First-principles data

Compound	Symmetry	Theory	Result
Ge2V2O7	C2/c	r2SCAN+U	density 4.26 g/cm³; energy above competing phases 58 meV/atom
SrMg2P2(10-11)	P-3m1	r2SCAN	ionization potential 3.93 eV
Ba3Al2N4	Pnna	G0W0 from r2SCAN	calculated excess of the least direct gap over the band gap by G0W0, before the exciton 0.09 eV
Li4Ni3Ti3Nb2O16	Cm	r2SCAN+U	largest atomic moment 1.67 μB; magnetisation 0.00 T; lead of parallel spins over the best other order -3 meV per magnetic atom